Simulation summary

We ran LDA on a neutral gold self-interstitial (Auᵢ) in Sn₁₂AuPd₆ (R3̄, No. 148) (38-atom cell, chemical potentials of the pure elements) (remark: doubtful: it includes the strain energy of another functional's geometry) and found that its formation energy is -1.39 eV.
We ran TM on a neutral C interstitial in Ca3Pd2Au (Cmmm) (24-atom cell, from the pure elements) (remark: doubtful: it includes the strain energy of another functional's geometry) and found that its formation energy is 1.87 eV.
We ran MACE-MPA-0 (machine-learned potential) on a neutral missing niobium atom (VNb) (4-fold site) in Nb₅Si₂P (Fmmm, No. 69) (32-atom cell, chemical potentials of the pure elements) and found that its formation energy is 2.01 eV.
We ran SOGGA11 on a neutral selenium-on-silver antisite (SeAg) in AgY₄SeS₂ (P2/m, No. 10) (32-atom cell, chemical potentials of the pure elements) (remark: doubtful: it includes the strain energy of another functional's geometry) and found that its formation energy is -3.92 eV.
We ran r2SCAN+rVV10 on a neutral missing iridium atom (VIr) in Al₄Cu₂NiIr (Cmm2, No. 35) (32-atom cell, chemical potentials of the pure elements) and found that its formation energy is 3.11 eV.
When a neutral Cr vacancy in CrAl7 (Fm-3m) (32-atom cell, Al-rich) is calculated with revTPSS (remark: doubtful: it includes the strain energy of another functional's geometry), the formation energy is 0.50 eV.
We ran AM05 on a neutral missing calcium atom (VCa) in CuPdCa₂P₂ (P6̄m2, No. 187) (24-atom cell, chemical potentials of the pure elements) (remark: doubtful: it includes the strain energy of another functional's geometry) and found that its formation energy is 4.09 eV.
We ran PET-OMat-S (machine-learned potential) on a neutral missing aluminum atom (VAl) (14-fold site) in Al₂CuNiRu₂ (P4mm, No. 99) (24-atom cell, chemical potentials of the pure elements) and found that its formation energy is 3.78 eV.